DFT (LDA) run on P21/c phase of ZrO2, epitaxially strained to the (001) plane of the polar phase at -1% biaxial strain, in its own lowest-energy orientation (remark: not checked against measurements) finished: calculated band gap = 3.67 eV
rev-vdW-DF2 run on antiparallel bilayer of HfS2 on ZrS2 midway between AbC AcB and AbC BaC stacking, stacking listed bottom to top, anions in uppercase, layers strained to a common in-plane lattice constant (remark: not checked against measurements; sensitive to the choice of valence shells) finished: energy relative to AbC AcB stacking = 12.97 meV per unit cell, interlayer spacing between the facing atomic planes = 3.087 Å
scalar-relativistic CCSD(T) run on Na–Sc pair (neutral atoms, isolated), lowest-energy state found, classical scattering from the repulsive branch, as a function of c.m. collision energy (remark: not checked against measurements) finished: momentum-transfer cross section (at 100 eV) = 2.92 Å², momentum-transfer cross section (at 300 eV) = 1.49 Å², momentum-transfer cross section (at 1000 eV) = 0.690 Å², momentum-transfer cross section (at 3000 eV) = 0.292 Å²
r²SCAN+rVV10 run on slab model of the tetragonal Hf0.5Zr0.5O2 (101) surface (P42/nmc, free-standing, 2 cation layers), indexed on a 3.6 × 3.6 × 5.2 Å cell, Hf and Zr in alternate planes, in-plane lattice relaxed, with areas as cut, bare (remark: not checked against measurements) finished: energy of the crystal that it was cut from relative to the bulk monoclinic (P21/c) phase = 94.9 meV per cation
hybrid DFT (HSE06) run on C on O's site in a stack of amorphous HfO2 between TaN(001) electrodes, 2.1 Å from the electrode's outer plane at interface 1, at a site bonded to 3 Hf + 1 Ta, 8.0×10¹³ per cm² (remark: one site in one model; not checked against measurements) finished: formation energy at the electrode's Fermi level (against graphite and O2 molecules) = 4.93 eV
DFT (r2SCAN) run on h-BN-like bulk GaN (layers kept flat) with 25 cat.% Sc overall and alternating Sc-containing and Sc-free basal planes, unstrained Ga36Sc12N48 supercell (remark: not checked against measurements) finished: energy relative to the wurtzite phase = 295.6 meV per formula unit
r²SCAN+rVV10 run on layered hexagonal (held flat) GaN with Lu on 16.7% of the cation sites, stress-free, one quasi-random Ga40Lu8N48 cell (remark: not checked against measurements) finished: lattice constant a = 3.405 Å, lattice constant c = 4.681 Å
PBE0-D3(BJ) run on gas-phase reaction InCl2(NHEt) → InCl2 + NHEt (remark: not checked against measurements) finished: bond dissociation enthalpy at 298 K = 243.7 kJ/mol, reaction entropy at 298 K and 1 bar = 172 J/(mol K)
r²SCAN-D4/SMD//B3LYP-D4 with no outer waters run on the aqueous conversion of [Mg(NH3)(OH)(H2O)4]⁺ (octahedral, singlet) to [Mg(NH3)(OH)(H2O)2]⁺ (tetrahedral, singlet), balanced by liquid water (remark: not checked against measurements) finished: standard Gibbs energy change at 25 °C = 23.0 kJ/mol
RPBE//r²SCAN+rVV10 run on amorphous Si3N4 substrate covered with NH2 at 4.3 per nm² and NH at 4.3 per nm², etch step (*N)2(*NH)SiF + HF(g) → (*N)2SiF2 + *NH2 (HF breaking the Si-N back bond (to *NH), with a neighbouring group of the surface as the proton's relay), central Si with r(Si–F) = 1.61 Å and r(Si–N) = 1.70, 1.78, 1.82 Å before reaction, scissile bond 1.70 Å, A_cell = 1.16 nm² (remark: not checked against measurements; one patch of a glass that a learned potential made; one site of one small amorphous model; other bonds change too; the surface is metastable, as it has a lower form) finished: reaction energy (from the separated reactants to the product, at the best site found) = 1.63 eV
rev-vdW-DF2//r²SCAN+rVV10 run on clean AlAs(110), reaction P (adatom) + As (top layer) → P (top layer) + As (adatom) (incorporation of an adatom), 1.36 nm² cell (remark: not checked against measurements) finished: incorporation energy (negative if favourable) = -0.23 eV
PBEsol ΔSCF on r²SCAN+rVV10 geometries run on dehydrated amorphous SiO2 with strained, exposed Si sites and 1.4 free OH/nm², Mg atom (in C5H5Mg; bonded to 5 C, and to O of the surface) of reacted MgCp2 (split into C5H5Mg (on O) and C5H5 (on Si)), adsorbed at an areal density of 0.69/nm² (remark: its lab check passed, but had no case like this; one small patch, and a learned potential made the glass; the surface is metastable, as it has a lower form; its calibration, in a metal, may not carry over; other products may be lower) finished: core-level Mg 2p3/2 binding energy (from the vacuum level of the adsorbate-free surface, calibrated to one measured line) = 56.95 eV
rev-vdW-DF2 run on adsorbed CH2C(O)CHC(CH)O on Rh(111) finished: net Bader charge on the adsorbate = -0.72 e, work function change on adsorption (one adsorbate per 1.01 nm²) = 0.37 eV, highest harmonic wavenumber of the adsorbate = 3086 cm-1
hybrid DFT (HSE06) run on InGaZnO4 in P2/m, Tc at the Ga position, Ga and Zn ordered in rows, charge +2, spin 1, about Cs symmetry, nucleus: In with 6 O at 2.15 to 2.31 Å, 3.67 Å from the atom with the most spin (remark: the isotropic part lacks core polarization) finished: isotropic ¹¹⁵In hyperfine coupling a = 11.7 MHz, axial ¹¹⁵In hyperfine coupling b (A∥ = a + 2b) = 1.86 MHz
r²SCAN + Boltzmann transport with electron-phonon scattering run on half-Heusler MgPtSb in F-43m (remark: this method missed its lab check on Hall coefficients for a constant mean free path) finished: ordinary weak-field Hall coefficient at 295 K (negative if electron-like) = 1.82 ×10⁻¹⁰ m³/C, phonon-limited Hall mobility at 295 K = 16 cm²/(V s)
r²SCAN-D4//ωB97X-D3(BJ) run on gaseous TiCl3(OSiH3), name: trichloro(siloxo)titanium (remark: not checked against measurements; the ion is at best metastable) finished: adiabatic ionization energy = 10.64 eV